Simulation summary

Compound  Symmetry  Case  Method  Remark  Energy of substitution [eV]
NbTi2SiC4  P3m1  Ge atom occupying a C lattice site (next to 3 Si and 1 Ti), substitution level 1/16  r2SCAN meta-GGA  -  1.59
Li2SnGeS4  Cm  Ga atom occupying a Sn lattice site, substitution level 1/4  r2SCAN meta-GGA  -  0.73
TiPdSi  Pnma  Ag atom occupying a Pd lattice site, substitution level 1/8  r2SCAN meta-GGA  -  1.88
Zn2BiVO6  P-1  P substituting for O (site 1 of 6), 1 in 24  HSE06 hybrid DFT  -  5.75
Na3Sn2F6Cl  R-3c  Pb atom occupying a Na lattice site (site 2 of 2), substitution level 1/6  r²SCAN+rVV10  doubtful: it includes the strain energy of another functional's geometry  3.52
SrO2  Cmcm  Y atom occupying a Sr lattice site, substitution level 1/12  MACE-MPA-0 (machine-learned potential)  doubtful: it relaxed to a cell whose proportions differ from the given one's by over 8%  -1.39
MgZn3Se3Te  P3m1  Sb atom occupying a Te lattice site, substitution level 1/4  DFT (PBEsol)  -  1.32
TaSi2  P3112  Mo atom occupying a Si lattice site, substitution level 1/18  DFT (PBEsol)  -  2.40
Ba2ZnAl7  P-4m2  Y atom occupying a Ba lattice site, substitution level 1/8  r²SCAN+D3(BJ)+SOC  -  0.03
MnPd14Cu  P4/mmm  Pt atom occupying a Pd lattice site (site 4 of 5), substitution level 1/28  SevenNet-0 (machine-learned potential)  -  -0.18
Ti2Ni2Al  P4/mbm  Ag atom occupying a Ni lattice site, substitution level 1/12  DFT-LDA  doubtful: it includes the strain energy of another functional's geometry  1.35
ZrPdSi  Pnma  Zn atom occupying a Pd lattice site, substitution level 1/8  WC  doubtful: it includes the strain energy of another functional's geometry  1.49
As2Se3  C2/m  Ir atom occupying an As lattice site (3-fold site), substitution level 1/12  TPSS  doubtful: it includes the strain energy of another functional's geometry  0.75
CoSi4  I4/mmm  Zn substituting for Co, 1 in 5  r2SCAN meta-GGA  -  3.87
Ag3AsO4  R3c  P atom occupying an O lattice site (1-fold site), substitution level 1/16  DFT-LDA  doubtful: it includes the strain energy of another functional's geometry  2.10
ZnInAlTe4  I-4  Hf atom occupying an In lattice site, substitution level 1/5  r2SCAN meta-GGA  -  0.58
MgIrGe  P4/nmm  Cu substituting for Ir, 1 in 8  MACE-MPA-0 (machine-learned potential)  -  1.16
LaCuO3  R-3c  Mg atom occupying a La lattice site, substitution level 1/8  HSE06 hybrid DFT  doubtful: it includes the strain energy of another functional's geometry  5.36
BaMg2AgGa  I4mm  La atom occupying a Ba lattice site, substitution level 1/5  BEEF-vdW  doubtful: it includes the strain energy of another functional's geometry  -0.11
Ca2Al2O5  Ima2  Na atom occupying a Ca lattice site, substitution level 1/8  SevenNet-0 (machine-learned potential)  -  3.42
Ti4C3N  Pm-3m  P atom occupying a N lattice site, substitution level 1/4  MACE-MPA-0 (machine-learned potential)  -  2.47
ordered Bi2S0.5Te2.5  P1  Se atom occupying a Te lattice site (site 5 of 5), substitution level 1/15  r²SCAN+D3(BJ)  -  -0.21
Ba3In2O6  I4/mmm  Tl atom occupying an In lattice site, substitution level 1/6  HSE06 hybrid DFT  -  2.56
Pt2PdNi3  C2  Co atom occupying a Ni lattice site (site 3 of 3), substitution level 1/18  SevenNet-0 (machine-learned potential)  -  0.12
In2GaSe3  C2/m  Pb atom occupying a Ga lattice site, substitution level 1/6  r²SCAN+D3(BJ)  -  1.12
V2GaC  P63/mmc  As atom occupying a Ga lattice site, substitution level 1/8  SCAN+rVV10  doubtful: it includes the strain energy of another functional's geometry  0.17
Pb3CdS2Te2  Pm  Ag atom occupying a Cd lattice site, substitution level 1/4  PET-OMAD-S (machine-learned potential)  -  0.84
TiNbCN  C2/m  W atom occupying a Ti lattice site (next to 5 C and 1 N), substitution level 1/12  DFT (PBEsol)  doubtful  2.38
MgCd3Hg2Te6  P1  P atom occupying a Te lattice site (site 1 of 6), substitution level 1/12  DFT (PBEsol)  -  1.42
ZrNiGa  P-62m  Y atom occupying a Zr lattice site, substitution level 1/9  HSE06 hybrid DFT  -  0.10
PbClBr  Pnma  In atom occupying a Pb lattice site, substitution level 1/8  DFT (PBEsol)  -  1.27
LaZnIn  P63mc  Ag atom occupying an In lattice site, substitution level 1/8  optB88-vdW  doubtful: it includes the strain energy of another functional's geometry  0.79